Computed values

orthorhombic BiSbSe3 (space group Pnma) by r2SCAN+rVV10, without spin-orbit coupling, at 300 K → m*_DOS,e 0.44 m_0, hole DOS mass 3.01 m_0
monoclinic K2SnSi3O9·H2O (space group P2_1/c) by r2SCAN → m*_DOS,e 0.50 m_0, hole DOS mass 10.55 m_0, smallest splitting between the lowest and next conduction bands near the conduction band minimum 0.82 eV, electron effective mass in the lightest direction 0.47 m_0, effective electron mass mn* in the direction of largest mass 0.56 m_0, splitting between the spin-up and spin-down conduction band minima 0.00 eV